[HSE06 on r²SCAN geometries] F-modified (100) Si (2×1 reconstruction, starting termination of one H per dimer atom, 6.8 F-for-H substitutions per nm²), recoil ejection of SiF from the surface, T = 0 K, supercell area 1.18 nm², outward normal recoil of the whole SiF species, with its Si atom 1.51 Å deeper than the topmost atom and 3 Si–Si bonds to the surface (remark: the same calculation in r2SCAN missed its lab check on differences between elements' cohesive energies): energy to remove a neutral SiF fragment to infinity without any relaxation = 6.42 eV
[r²SCAN+rVV10 on r²SCAN geometries] HCl-modified H:Si0.5Ge0.5(100)-(2×1) (3.3 added HCl/nm², originally one H per dimer atom), recoil ejection of SiCl3 from the surface, whole SiCl3 group kicked along the outward surface normal, 1 Si–Ge bond to the surface, group's Si atom 1.19 Å below the topmost atom, 1.22 nm² cell, 0 K (remark: not checked against measurements): energy to remove a neutral SiCl3 fragment to infinity without any relaxation = 3.05 eV